Computed values

Calculations on a (10-10)-oriented surface of Bi2 La3 Se1 (space group No. 164) (15.7 Å thick film) with GGA-PBEsol yield an average nearest-neighbor distance ⟨d_NN⟩ of 3.071 Å, a film thickness measured between the outermost atomic centers of 14.46 Å and a closest atom–atom distance of 2.822 Å.

Calculations on a (10-11)-oriented surface of Ag2 Ti1 (space group No. 191) (11.1 Å thick film) with rev-vdW-DF2 yield a vacuum work function of 4.5 eV.

Calculations on Mo1 Ni2 Zn1 (space group No. 123) with r2SCAN+rVV10 yield a near-Fermi-level density of states (DOS, window half-width ≈ 0.2 eV) of 0.690 states/eV per atom and an average band velocity magnitude at E_F of 3.670 10⁵ m/s.

With HSE, we obtain for a neutral Al-on-La antisite in LaAl3Ge2 (space group P63/mmc) (48-atom cell, from the pure elements) (remark: doubtful: it includes the strain energy of another functional's geometry) an E_form of 4.2 eV.

With HSE, we obtain for N substituting for As in Al4PAs2Sb (space group Amm2) (1 in 12) a calculated width of the largest electronic gap close to E_F of 0.933 eV and a calculated E_gap (HOMO-LUMO) of 0.933 eV.

With r²SCAN, we obtain for a (101)-oriented surface of La2 O2 Sn3 Y4 (space group No. 139) (9.1 Å thick film) an ionization potential of 2.6 eV.

Calculations on Hf6NiSe2 (space group P-62m) with PET-OMat-S (machine-learned potential) yield an elastic stiffness c44 of 76.63 GPa, a ν (Hill average) of 0.277, a speed of sound (longitudinal, polycrystalline) of 4.028 km/s, a transverse acoustic velocity v_T in polycrystalline form of 2.237 km/s and a θ_D from the mean sound velocity of 278.0 K.

With rVV10, we obtain for a sheet of Bi2Se2Te (space group R3m) (1 layer) a harmonic mean of the directional hole effective masses of 0.471 mₑ.

With LAK, we obtain for an atomically thin sheet of S1 Se1 Sn1 (space group No. 186) (4-layer) (remark: doubtful) an ionization potential of 6.8 eV.

Calculations on a sheet of CuBiSeTe (space group R-3m) (1 layer) with r2SCAN+D3(BJ) yield an ionization potential of 5.1 eV.

Calculations on a (100)-oriented surface of Mg3 S2 Se1 (space group No. 71) (7.4 Å thick film) with HSE12s yield a conduction band minimum below the vacuum level of 3.3 eV.

With GFN1-xTB (tight binding), we obtain for a Ga dopant on a Sn site in S8 Sn1 Ti2 Zr1 (space group No. 10) (1/4 substitution) a calculated E_gap (HOMO-LUMO) of 0.000 eV.

Calculations on a neutral vacancy on the Si sublattice in Mg2 N4 Si1 Sn1 (space group No. 17) (32-atom supercell, referenced to the pure elements) with HSE yield an E_form of 11.4 eV.

With GGA-PBEsol, we obtain for a neutral vacancy on the Ga sublattice (site 1 of 3) in Al3 Ga3 In1 N7 (space group No. 160) (calculated in a cell of 42 atoms) (remark: doubtful: the moment doesn't fit the electron count, so bands are partly filled on this k-mesh) a calculated width of the largest electronic gap close to E_F of 1.018 eV and a calculated E_gap (HOMO-LUMO) of 0.000 eV.

Calculations on Ga4 Nb3 O16 Ta1 (space group No. 5) with HSE yield a density ρ of 6.503 g/cm3, an average nearest-neighbor distance ⟨d_NN⟩ of 1.916 Å, a unit cell dimension a of 9.204 Å, a lattice parameter b of 11.15 Å, a c of 6.727 Å and a β angle of the conventional unit cell of 132.6 degrees.

Calculations on a (100)-oriented surface of In1 Pd2 Th2 (space group No. 127) (7.8 Å thick film) with GGA-PBEsol yield a near-Fermi-level density of states (DOS, window half-width ≈ 0.2 eV) of 0.830 states/eV per atom.